Computed values

amorphous InGaZnO4 quenched at 3 K/ps, O atom (of a hydroxyl; neighbours Zn at 1.96 Å (which has 4 O), In at 2.17 Å (6 O); H at 0.983 Å; 0.98 Å from the defect) at interstitial H (charge +1; as a hydroxyl; nearest metals Zn at 2.3 Å, Ga at 2.4 Å, In at 2.5 Å, In at 2.8 Å and Zn at 3.0 Å) | DFT (r2SCAN) (remark: not checked against measurements; a learned potential made the glass; includes a lasting rearrangement of the glass; without the cell's charged background, about 0.2 eV higher per unit of positive charge; with the core hole its sign may differ) | initial-state O 1s binding-energy shift (relative to its element's mean in the defect-free film) 0.21 eV | initial-state O 1s binding-energy shift (relative to the same atom without the defect) 0.68 eV
amorphous In-Ga-Zn oxide (In:Ga:Zn = 1:1:2), O atom (bonded to 2 Ga and 1 Zn; 3.27 Å from the defect) at an O vacancy (charge +2; the missing O was bonded to 2 Ga and 1 Zn; nearest metals Ga at 1.7 Å, Zn at 1.9 Å, Ga at 1.9 Å, Zn at 3.3 Å and In at 3.3 Å) | DFT (r2SCAN) (remark: not checked against measurements; a learned potential made the glass; the structure isn't a minimum in HSE06; includes a lasting rearrangement of the glass; without the cell's charged background, about 0.2 eV higher per unit of positive charge; with the core hole its sign may differ) | initial-state O 1s binding-energy shift (relative to its element's mean in the defect-free film) 0.16 eV | initial-state O 1s binding-energy shift (relative to the same atom without the defect) 0.39 eV